Calculated properties

When orthorhombic MoAlGe (space group Fmm2) is calculated with vdW-DF3-opt2, the density of states within about 0.4 eV of the Fermi level is 0.618 states/eV per atom.
When rhombohedral Ba8Sr6Ir (space group R-3) is calculated with r2SCAN+rVV10, the density of states within about 0.4 eV of the Fermi level is 1.208 states/eV per atom.
When the point defect Pb_Al (8-fold site) in tetragonal Rh3CoAl4 (space group P4/mmm) (1 out of 16) is calculated with DFT-PBEsol, the density of states within about 0.4 eV of the Fermi level is 0.405 states/eV per atom, the spin polarisation near the Fermi level is 6.10 % and the largest spin moment on one atom is 0.396 μB.
We ran DFT-HSE06 on the point defect Bi_Sb in trigonal InAlPSb (space group P3m1) (11.1% Bi substitution) and found that its density of states within about 0.4 eV of the Fermi level is 0.037 states/eV per atom.
We ran DFT-r2SCAN on Co substituting for Mn in MnPd5S (space group P4/mmm) (1 in 4) and found that its density of states within about 0.4 eV of the Fermi level is 0.409 states/eV per atom, its spin polarisation near the Fermi level is 4.33 %, its net spin moment of the cell is 18.09 μB and its largest spin moment on one atom is 4.411 μB.
We ran DFT-r2SCAN on the neutral point defect H_i in WC-type ZrSe (periodic cell with 54 atoms) and found that its density of states within about 0.4 eV of the Fermi level is 0.193 states/eV per atom.
When Ga substituting for Ge in La10Ge3As3 (space group P-62m) (1 in 6) is calculated with rev-vdW-DF2, the density of states within about 0.4 eV of the Fermi level is 0.955 states/eV per atom.
We ran HSE12s on Fe5BrO8 (space group Pm) (close pair) and found that its density of states within about 0.4 eV of the Fermi level is 0.006 states/eV per atom, its net spin moment of the cell is 46 μB and its largest spin moment on one atom is 4.254 μB.
When B substituting for C (site 5 of 6) in Ta2TiSi3C6 (space group P3m1) (1 in 18) is calculated with DFT-r2SCAN, the density of states within about 0.4 eV of the Fermi level is 0.289 states/eV per atom.
When a neutral P-on-As antisite (next to 5 Al and 1 Ga) in GaAl6P3As4 (space group P-1) (28-atom cell) is calculated with v2-sregTM, the density of states within about 0.4 eV of the Fermi level is 0.346 states/eV per atom.
We ran DFT-PBEsol on the neutral point defect V_Mo (site 4 of 4) in cubic Nb3Mo13 (space group Pm-3m) (periodic cell with 32 atoms) (remark: doubtful) and found that its density of states within about 0.4 eV of the Fermi level is 0.630 states/eV per atom.
When trigonal Sr3TiFe2O9 (space group P-3m1) is calculated with r2SCAN+rVV10, the density of states within about 0.4 eV of the Fermi level is 0.088 states/eV per atom, the spin polarisation near the Fermi level is 58.17 % and the largest spin moment on one atom is 3.331 μB.
When rhombohedral Au2CuIn2Sn (space group R3m) is calculated with HISS, the density of states within about 0.4 eV of the Fermi level is 0.293 states/eV per atom.
We ran r2SCAN+SOC on the point defect Sn_Ge (4-fold site) in orthorhombic La2Rh4ZnGe3 (space group C222) (1 out of 9) and found that its density of states within about 0.4 eV of the Fermi level is 0.579 states/eV per atom.
We ran DFT-HSE06 on the point defect Nb_Ti in cubic TiFe3C (space group Pm-3m) (1 out of 8) and found that its density of states within about 0.4 eV of the Fermi level is 0.238 states/eV per atom.
When Gd substituting for Y in perovskite YTiO3 (space group Pnma) (1 in 8) is calculated with DFT-r2SCAN, the density of states within about 0.4 eV of the Fermi level is 0.199 states/eV per atom, the spin polarisation near the Fermi level is 97.48 %, the net spin moment of the cell is 15 μB and the largest spin moment on one atom is 6.943 μB.